DFT results

With LDA, we obtain for a free-standing 2D crystal of SnO an electron effective mass of 0.53 m₀.
With PBE, we obtain for TlSe-type In₀.₅Ga₀.₅Se (space group I4/mcm) ((100) in-plane biaxial strain of -4.5%) a volume of 25 Å³ per atom.
Calculations on B11 AgTi ((110) in-plane biaxial strain of +1.6%) with r2SCAN yield an out-of-plane strain normal to (110) of -2.221 %.
With PBEsol, we obtain for TiHfY₂O₇ (space group Cm) a mean bond length between the Ti site and its 4 nearest neighbours of 1.847 angstrom.